DFT results

We ran r2SCAN on In₃Al₂PSb₄ [Cm] and found that its a-axis lattice constant is 14.67 angstrom, its length of lattice vector b is 4.418 angstrom and its lattice parameter c is 10.82 angstrom.